Q: What does Boltzmann equation in r²SCAN+U give for ZrWO4 in P2/c (temperature: 300) (remark: without scattering by spins)?
A: The r2SCAN+U direction-averaged lattice thermal conductivity κL at room temperature is 12.7 W m⁻¹ K⁻¹, the minimum over directions of the lattice thermal conductivity κl at room temperature from Boltzmann transport using r2SCAN with a Hubbard U correction is 9.83 W m⁻¹ K⁻¹ and the r2SCAN+U Boltzmann-transport phonon thermal conductivity anisotropy factor (highest/lowest direction) at room temperature is 1.67.

Task: estimate the Boltzmann equation in r²SCAN+rVV10, with Ge's mass set to 207.2 result for Sc2GeTe4 in C2/m (temperature: 300, mass of: Ge, mass: 207.2).
Answer: κl,avg (300 K, BTE, r2SCAN, mass of one element modified) 0.88 W m⁻¹ K⁻¹, largest principal value of the r2SCAN BTE lattice thermal conductivity tensor at room temperature with the mass of one element artificially altered 1.01 W m⁻¹ K⁻¹, smallest principal component of the lattice thermal conductivity tensor at room temperature from the Boltzmann transport equation with r²SCAN and a modified mass for one element 0.77 W m⁻¹ K⁻¹, lattice thermal conductivity anisotropy κ_max/κ_min at room temperature with one element's mass changed (BTE, r2SCAN) 1.30, isotopically pure average lattice thermal conductivity at room temperature (r2SCAN, BTE, one element's mass changed) 0.88 W m⁻¹ K⁻¹ and mean relative phonon linewidth at room temperature (BTE, r2SCAN, one element's mass changed) 4.87 %

Q: What does r2SCAN meta-GGA give for AgZnInTe3 in Cm?
A: The r2SCAN high-frequency relative permittivity is 9.14.

Task: estimate the r2SCAN meta-GGA result for MgCN2 in R-3m.
Answer: average volume per atom 11 A^3/atom

Task: estimate the r²SCAN+rVV10 result for CdSn2Bi2 in I4/mmm.
Answer: net magnetization 0.0 μ_B/atom

Q: What does r2SCAN meta-GGA give for Ti(CO3)2 in P2_1/c?
A: The calculated Eg is 2.3 eV.

Task: estimate the r²SCANh result for TlTaO4 in P2/c.
Answer: net magnetization 0.0 μ_B/atom

Q: What does r2SCAN meta-GGA give for Sc2BiO in P4/nmm?
A: The ρph(300 K) along the best-conducting direction (r2SCAN) is 28.79 μΩ·cm.

Task: estimate the AMSET without the carriers' screening of phonons (r²SCAN's bands fitted to HSE06's, with spin-orbit coupling) result for AlAs.
Answer: fraction of electron scattering due to polar phonons in the pure crystal at 600 K 87 %, AMSET peak σS² along the most favourable axis divided by σS² along the least favourable axis at equal n-type doping and 600 K 1.0, maximum n-type power factor along the best axis at 600 K (AMSET) 26.2 μW/(cm K²), electrical conductivity σ calculated with AMSET for 10¹⁹ cm⁻³ electron doping at 600 K 123 S/cm and AMSET carrier mobility at an n-type doping level of 10¹⁹ cm⁻³ and T = 600 K 77 cm²/(V s)

Task: estimate the r2SCAN meta-GGA result for Zr6ZnO in P-1.
Answer: ΔHf -0.8 eV per atom

Task: estimate the r2SCAN meta-GGA result for Y2ScN3 in P-3m1.
Answer: λ (r2SCAN, 0.1 holes/atom) 0.26, r2SCAN ωln for hole doping of 0.1 per atom 37.5 meV, Tc (anisotropic, r2SCAN, 0.1 holes/atom) 0.1 K and r2SCAN-calculated critical temperature for superconductivity at a hole doping level of 0.1 per atom 0.0 K

Q: What does HSE06 hybrid DFT give for In2Ga3As3S3 in Pmm2?
A: The ΔHf is -0.5 eV per atom.

Task: estimate the r²SCAN+rVV10 result for BaSr11Al4O16F4 in P422.
Answer: B0 104 GPa

Q: What does rev-vdW-DF2 give for Th2BI2 in R-3m?
A: The calculated Eg is 0.0 eV.

Task: estimate the r²SCAN+rVV10 result for the (20-1) surface of Tl2Ag2GeTe4 in P2/c (remark: perhaps lowered by a distortion).
Answer: surface energy 0.2 J/m²

Task: estimate the r²SCAN+U result for Ga2V3O8 in C2/c.
Answer: ΔHf -2.4 eV per atom